H3O⁺-assisted Si–O bond scission of SiF3-OH by aqueous H3PO4, explicit solvation by 3 extra waters, 1 molar etchant in preassociated form, associative channel / PBE0-D3(BJ)/SMD//B3LYP-D4 (remark: this method missed its lab check) / Gibbs energy of the reactant complex relative to the separated reactants (25 °C) 24.9 kJ/mol / Gibbs energy of the first transition state relative to the separated reactants (Si-O forms, 25 °C) 41.6 kJ/mol / Gibbs energy of the first intermediate relative to the separated reactants (adduct, 25 °C) 14.9 kJ/mol / Gibbs energy of the second transition state relative to the separated reactants (H transfer, 25 °C) 40.5 kJ/mol / Gibbs energy of the second intermediate relative to the separated reactants (adduct, 25 °C) 26.6 kJ/mol / Gibbs energy of the third transition state relative to the separated reactants (Si-O breaks and H transfer, 25 °C) 56.2 kJ/mol
aqueous cleavage of the Si-O bond of Si(OH)2-O in the ring Si(OH)2O(SiH2O)2 (a cluster model of strained SiO2) by OH⁻ with N(CH3)4⁺, explicit solvation by 3 extra waters, 1 molar etchant in preassociated form, associative channel / PBE0-D3(BJ)/SMD//B3LYP-D4 (remark: this method missed its lab check) / Gibbs energy of the reactant complex relative to the separated reactants (25 °C) -26.8 kJ/mol / Gibbs energy of the first transition state relative to the separated reactants (Si-O forms and 2 H transfers, 25 °C) 32.6 kJ/mol / Gibbs energy of the intermediate relative to the separated reactants (adduct, 25 °C) -7.2 kJ/mol / Gibbs energy of the second transition state relative to the separated reactants (Si-O breaks, 25 °C) 15.8 kJ/mol / Gibbs energy of the product complex relative to the separated reactants (25 °C) -37.6 kJ/mol